1. free pair of neutral fluorine and vanadium atoms, lowest-energy state found, with respect to the isolated atoms: scalar-relativistic MP2 (remark: not checked against measurements) interaction energy at a separation of 1 Å 26.42 eV, interaction energy at a separation of 1.1 Å 13.80 eV, interaction energy at a separation of 1.2 Å 5.679 eV, interaction energy at a separation of 1.3 Å 0.753 eV, interaction energy at a separation of 1.4 Å -2.253 eV, interaction energy at a separation of 1.5 Å -4.142 eV